At the r²SCAN+rVV10 level, the reaction NH2* + aniline → NHPh* + NH3 (surface group's replacement) on AlN(10-10) with every surface Al capped by one NH2 and every surface N by one H (periodic cell with a 0.93 nm² cross section) (remark: not checked against measurements; a lower path may exist; includes a rearrangement after desorption) shows an overall Ea (max. rise from any state to a later state, incl. desorption) of 1.54 eV.
According to HSE06-D3(BJ)//r²SCAN+rVV10, the etch step (*O)2Si(OH)2 + HF(g) + H2O(g) → (*O)SiF(OH)2 + *OH + H2O(g) (HF breaking the Si-O back bond, with H2O as the proton's relay) on α-quartz SiO2(0001) with 9.7 geminal silanols per nm² (1.44 nm² cell) (remark: r2SCAN+rVV10 missed its lab check on barriers; a better way to the gas may need less) has an overall activation barrier including product desorption (maximum energy increase from any state to a subsequent one) of 1.60 eV.
According to RPBE//r²SCAN+rVV10, the etch step (*Ge)2(*SiH)GeH + Cl(g) → (*Ge)2(*SiH)Ge• + HCl(g) (Cl• taking H) on Si0.5Ge0.5(100)(2×1) with two H per dimer (one on each atom) (periodic slab with a lateral area of 1.22 nm²) (remark: r2SCAN+rVV10 missed its lab check on barriers; a lower path may exist; no saddle was found; one random arrangement of the alloy; semilocal DFT tends to lower or remove radicals' barriers) has an overall Ea (max. rise from any state to a later one, incl. desorption) of 0.00 eV.
At the ωB97M-V//r²SCAN+rVV10 level, the ligand transfer F* + NbCl5 → Cl* + NbFCl4, which hands Cl to a top Hf atom (originally bonded to 5 F and 3 O) on HfO2(-111) (monoclinic, fluorinated surface, 18.3 F/nm²) (lateral cell area of 1.31 nm²) (remark: r2SCAN+rVV10 missed its lab check on barriers; a higher saddle may lie on the way; the product has a lower form; the starting site has a lower form; the surface is metastable, as it has a lower form) shows an overall activation barrier including product desorption (maximum energy increase from any state to a subsequent one) of 1.57 eV.
At the rev-vdW-DF2 level, outward diffusion of H at the Si-terminated CoSi2(111) surface (2.0 H atoms/nm², from its most stable site 2.58 to 5.16 Å deep to that up to 2.58 Å deep) (remark: not checked against measurements; the thin clean slab is slightly more stable with its upper planes slid) shows an Ea (overall, without ZPE) of 0.24 eV, a ΔE_ZPE (transition state minus initial state) of -0.07 eV and a ν0(300 °C) of 1.3e+13 s⁻¹.
According to ωB97M-V//r²SCAN+rVV10, the reaction H* + H* → H2(g) (recombinative desorption) at two neighbouring top atoms (Ga-H and Ga-H) on H-covered GaN(0001), with one Si atom in the nearest like top site that isn't bonded to the site (H-covered to 0.75 monolayer, 1.05 nm² periodic surface cell) (remark: r2SCAN+rVV10 missed its lab check on barriers; its electronic state is in doubt) has an effective energy barrier including the desorption step (largest climb from any state to any later state) of 2.54 eV.
At the r²SCAN+rVV10 on rescaled rev-vdW-DF2 geometries level, outward diffusion of N at the Al/Sc-terminated Al3Sc(111) surface (1.1 N atoms/nm², from its most stable site 2.15 to 4.3 Å deep to that up to 2.15 Å deep) (remark: not checked against measurements) shows an Ea (overall, without ZPE) of 1.17 eV.
At the rev-vdW-DF2 level, outward diffusion of H at the W(110) surface (1.8 H atoms/nm², from its most stable site 2.15 to 4.3 Å deep to that up to 2.15 Å deep) shows an Ea (overall, without ZPE) of 0.42 eV, a ΔE_ZPE (transition state minus initial state) of -0.04 eV and a ν0(300 °C) of 1.1e+13 s⁻¹.
At the r²SCAN+rVV10 level, the etch step *RuCl2 + *Cl → RuCl3(g) (the Ru is an adatom, and takes Cl from the terrace) on Ru(0001) with 1.0 Cl per nm² on its terrace (1.01 nm² cell) (remark: not checked against measurements; the open-shell product is less sure; the products lie above the transition state; the saddle covers only part of the step; the saddle may be that of another motion) shows an overall activation barrier including product desorption (maximum energy increase from any state to a subsequent one) of 6.23 eV.
According to BEEF-vdW on rescaled rev-vdW-DF2 geometries, inward diffusion of H at the ferromagnetic Co(0001) surface (2.1 H atoms/nm², from its most stable site on the surface to that up to 2.15 Å deep) has an Ea (overall, without ZPE) of 0.96 eV.
According to ωB97M-V//r²SCAN+rVV10, the ligand transfer F* + AlCl(CH3)2 → CH3* + AlFCl(CH3), which hands CH3 to a top Sc atom (originally bonded to 5 F) on ScF3(100) at its fivefold site (1.62 nm² cell) (remark: r2SCAN+rVV10 missed its lab check on barriers; a higher saddle may lie on the way; a lower path may exist; the barrier may be largely the molecule's release from another site; the product has a lower form) has an overall activation barrier including product desorption (maximum energy increase from any state to a subsequent one) of 3.61 eV.
According to BEEF-vdW on rescaled rev-vdW-DF2 geometries, inward diffusion of C at the Ir(111) surface (1.7 C atoms/nm², from its most stable site on the surface to that up to 2.15 Å deep) has an Ea (overall, without ZPE) of 1.66 eV.